Task: estimate the GGA-PBEsol result for In3P2As (Cm) (ε_biax = -3% in the (001) plane, all other strains zero).
Answer: strain energy per atom 23.81 meV atom⁻¹ and mean in-plane stress σ∥ (positive = tensile) -5.116 GPa

Q: What does GGA-PBE give for tetragonal BaTiO3 (P4mm) (-2% biaxial strain in the (001) plane)?
A: The strain energy per atom is 7.341 meV atom⁻¹ and the mean in-plane stress σ∥ (positive = tensile) is -4.107 GPa.